{"formula": "cubic In2O3 (space group Ia-3) in which Mn replaces 3.12% of the In atoms (9.5×10²⁰ cm⁻³)", "case": "periodic array of neutral dopants, site beside 6 O, at the undoped r2SCAN lattice, site symmetry 2", "xc": "r2SCAN", "remark": "not checked against measurements; another form is close in energy, and other methods may prefer it", "interatomic distance from Mn averaged over its first nearest neighbors (1NN) [angstrom]": 2.099, "d_min(Mn–NN) [angstrom]": 1.932, "maximum nearest-neighbour distance of Mn [angstrom]": 2.282, "shift of Mn away from its nominal lattice site [angstrom]": 0.09, "magnetic moment per dopant atom [μ_B]": 4, "mean bond distance between the atom to be replaced and its first neighbours in the perfect host crystal [angstrom]": 2.189}